Simulation summary

[r2SCAN+rVV10 on rescaled r2SCAN geometries] Ta (space group Im-3m), B trapped at a vacancy, B next to 9 Ta (remark: not checked against measurements): binding energy of interstitial B to the vacancy (positive if they attract, without zero-point energy) = 1.28 eV, binding energy of interstitial B to the vacancy (positive if they attract, with zero-point energy from r2SCAN) = 1.36 eV